Calculated properties

We ran r2SCAN meta-GGA on NaCaPt2P2 (space group Pmc21) and found that its quadrupole coupling size (Ca) is 2.85 MHz and its highest NQR line (Ca) is 0.612 MHz.